According to transition-state theory on HSE06-D3(BJ)//r2SCAN+rVV10, the reaction [C7H5O2]* + MoCl5 → Cl* + [C7H5O2]MoCl4 at a full inhibitor layer of benzoic acid (bound by PhCOOH + NH2* → C7H5O2* + NH3; 4.3 per nm²), less one molecule per cell, on amorphous Si3N4 with 4.3 NH2 and 4.3 NH per nm² (1.16 nm² cell, gas at 10 Pa) (remark: not checked against measurements; its edge-sharing tetrahedra may be unusually reactive; its electronic state is in doubt; one patch of a glass that a learned potential made; the slab has a lower form; with estimated vibrations) has a log10 of the surface reaction rate constant relative to the adsorbed state, k in s⁻¹, T = 400 °C of -5.3.